DFT results

orthorhombic ordered Sn0.5Ge0.5InP2 in Fmm2, orthorhombic, biaxially strained by +3% in the (001) plane, cell otherwise fixed by PBEsol → density of states within about 0.2 eV of the Fermi energy 0.131 states/eV per atom, strain energy per atom 19.97 meV per atom, average in-plane stress (tensile positive) 4.304 GPa
MnTiSb2 in P-3m1, on the lattice of MnHfSb2 by SCAN → density of states within about 0.2 eV of the Fermi energy 0.377 states/eV per atom, mean Fermi velocity ⟨vF⟩ 3.825 10⁵ m/s, spin polarization near EF 7.88 %, highest spin moment of any atom 4.049 μB
Cu3AsS2Se2 in Fmm2, +2.4% biaxial strain in the (100) plane, other dimensions held by r2SCAN → density of states within about 0.2 eV of the Fermi energy 0.240 states/eV per atom, average in-plane stress (tensile positive) 3.780 GPa
Mn2Fe3Pt3 in R-3m, on the lattice of Mn2Fe3Co3 by PBEsol → density of states within about 0.2 eV of the Fermi energy 1.097 states/eV per atom, spin polarization near EF 2.20 %, highest spin moment of any atom 1.444 μB
tetragonal Sc5P4S in I4/mmm, tetragonal by r2SCAN+rVV10 → density of states within about 0.2 eV of the Fermi energy 0.189 states/eV per atom
Y4AuZn in P4/mmm, +2.4% biaxial strain in the (001) plane by r2SCAN → density of states within about 0.2 eV of the Fermi energy 1.337 states/eV per atom, strain energy per atom 9.073 meV per atom, average in-plane stress (tensile positive) 2.061 GPa
orthorhombic RhNiAgIn3 in Amm2, orthorhombic, (001) in-plane biaxial strain of -1% by BEEF-vdW → density of states within about 0.2 eV of the Fermi energy 0.467 states/eV per atom, average in-plane stress (tensile positive) -1.599 GPa
hexagonal CdAuSb in P6_3mc, hexagonal by OFR2 → density of states within about 0.2 eV of the Fermi energy 0.347 states/eV per atom
hexagonal Ti6Sn2As in P-62m, hexagonal by r2SCAN → density of states within about 0.2 eV of the Fermi energy 0.607 states/eV per atom
orthorhombic ScMoN2 in Pmm2, orthorhombic, keeping the VMoN2 lattice by MS-PBEl → density of states within about 0.2 eV of the Fermi energy 0.599 states/eV per atom, mean Fermi velocity ⟨vF⟩ 2.558 10⁵ m/s
hexagonal Zr3N in P6_322, hexagonal, keeping the Ti3N lattice by WC → density of states within about 0.2 eV of the Fermi energy 1.005 states/eV per atom
trigonal CdSnS in P3m1, trigonal, (0001) in-plane biaxial strain of +1.2% by PBEsol+D3(BJ) → density of states within about 0.2 eV of the Fermi energy 0.324 states/eV per atom, mean Fermi velocity ⟨vF⟩ 6.965 10⁵ m/s
rhombohedral Sc2Te2S in R-3m, rhombohedral by optB88-vdW → density of states within about 0.2 eV of the Fermi energy 0.082 states/eV per atom
orthorhombic Pd2Pt6Si in Immm, orthorhombic, -1.5% axial strain in the [010] direction by rMS-RPBEl → density of states within about 0.2 eV of the Fermi energy 1.002 states/eV per atom
orthorhombic MoNiAg2Al6 in Amm2, orthorhombic, -1% axial strain in the [100] direction by vdW-DF-cx → density of states within about 0.2 eV of the Fermi energy 0.335 states/eV per atom
tetragonal Ba2RuHgN in P4/mmm, tetragonal by HISS → density of states within about 0.2 eV of the Fermi energy 0.490 states/eV per atom